First-principles data

Compound; Symmetry; Method; Result
trigonal RbPbBiBr6; P-31c; r2SCAN+rVV10; "minimum Bi–Br interatomic distance 2.87 Å; minimum Pb–Br interatomic distance 3.03 Å; minimum Rb–Br interatomic distance 3.38 Å"
trigonal Rb3CaMg2Br9; P-3m1; r2SCAN+rVV10; "minimum Mg–Br interatomic distance 2.63 Å; minimum Ca–Br interatomic distance 2.81 Å; minimum Rb–Br interatomic distance 3.79 Å"
orthorhombic ordered Ba2.5Sr0.5Ag; Immm; r²SCAN; "minimum Ba–Ag interatomic distance 3.43 Å; minimum Ba–Sr interatomic distance 4.43 Å"
cubic TaWO6; Fm-3m; r²SCAN; "minimum W–O interatomic distance 1.90 Å; minimum Ta–O interatomic distance 1.96 Å"
monoclinic K2Pd2UTe4; C2/m; r2SCAN+rVV10; "minimum Pd–Te interatomic distance 2.66 Å; minimum U–Te interatomic distance 3.03 Å; minimum K–Te interatomic distance 3.46 Å"
monoclinic RaNbF6; C2/m; r²SCAN; "minimum Nb–F interatomic distance 1.97 Å; minimum Ra–F interatomic distance 2.83 Å"
monoclinic Cu2NiF6; C2/m; r2SCAN+U; "minimum Cu–F interatomic distance 1.90 Å; minimum Ni–F interatomic distance 1.99 Å"
trigonal RbKUCl6; P-31c; r2SCAN+U; "minimum U–Cl interatomic distance 2.64 Å; minimum K–Cl interatomic distance 3.14 Å; minimum Rb–Cl interatomic distance 3.32 Å"
tetragonal YCu2Zn2; I4/mmm; r²SCAN; "minimum Cu–Zn interatomic distance 2.42 Å; minimum Y–Cu interatomic distance 3.04 Å"
monoclinic La3Co2Si4; C2/m; r²SCAN; "minimum Co–Si interatomic distance 2.27 Å; minimum La–Si interatomic distance 3.09 Å"
orthorhombic CaRh3Ge6; Cmcm; r²SCAN; "minimum Rh–Ge interatomic distance 2.32 Å; minimum Ca–Ge interatomic distance 3.08 Å"
tetragonal Cs2CuMnI6; I4/mmm; r2SCAN+U+rVV10; "minimum Cu–I interatomic distance 2.67 Å; minimum Mn–I interatomic distance 2.73 Å; minimum Cs–I interatomic distance 3.99 Å"
Sr3Cu3(PO4)4; C2/c; r2SCAN+U; "minimum P–O interatomic distance 1.51 Å; minimum Cu–O interatomic distance 1.91 Å; minimum Sr–O interatomic distance 2.47 Å"
YAg2Si2; I4/mmm; r²SCAN; "NN Si–Si separation 2.28 Å; minimum Ag–Si interatomic distance 2.58 Å; minimum Y–Si interatomic distance 3.14 Å"
rhombohedral K2AgGa3F12; R-3m; r²SCAN; "minimum Ga–F interatomic distance 1.83 Å; minimum Ag–F interatomic distance 2.52 Å; minimum K–F interatomic distance 2.61 Å"
monoclinic Pu(SO4)(TeO3); P21/c; r2SCAN+rVV10; "minimum S–O interatomic distance 1.46 Å; minimum Te–O interatomic distance 1.86 Å; minimum Pu–O interatomic distance 2.10 Å"
Ac2UNpO8; P-1; r²SCAN; "minimum Np–O interatomic distance 2.10 Å; minimum U–O interatomic distance 2.11 Å; minimum Ac–O interatomic distance 2.53 Å"
rhombohedral Tm6IO12; R-3; r²SCAN; "minimum I–O interatomic distance 2.01 Å; minimum Tm–O interatomic distance 2.16 Å"
rhombohedral Pd4Zn; R-3m; r²SCAN; "minimum Pd–Zn interatomic distance 2.58 Å; NN Pd–Pd separation 2.78 Å"
triclinic C10H11NTe; P-1; r2SCAN+rVV10; "minimum C–H interatomic distance 1.07 Å; NN C–C separation 1.21 Å; minimum C–N interatomic distance 1.37 Å; minimum C–Te interatomic distance 2.04 Å"
Cs3WCl2F6; C2/m; r2SCAN+U; "minimum W–F interatomic distance 1.90 Å; minimum Cs–F interatomic distance 3.16 Å; minimum Cs–Cl interatomic distance 3.29 Å"
Mg5Sn4Bi; P4/mmm; r²SCAN; "minimum Mg–Sn interatomic distance 3.15 Å; minimum Mg–Bi interatomic distance 3.29 Å"
orthorhombic YMn6Al6; Imm2; r²SCAN; "NN Mn–Mn separation 2.51 Å; minimum Mn–Al interatomic distance 2.59 Å; minimum Y–Al interatomic distance 3.01 Å"
tetragonal Ti2WP2; P4/mbm; r²SCAN; "minimum W–P interatomic distance 2.47 Å; minimum Ti–P interatomic distance 2.50 Å"